| Crystal | Case | Theory | Remark | Average ICOHP(F–Cu) (added F at fcc site, bound to 3 Cu) [eV] | Average F-Cu bond order (ICOBI) for added F at an fcc hollow site bonded to 3 Cu |
|---|---|---|---|---|---|
| initially bare Cu(111), after adsorbing 9.1 F per nm² | 0.66 nm² cell | r²SCAN+rVV10 | from a provisional projection | -1.17 | 0.12 |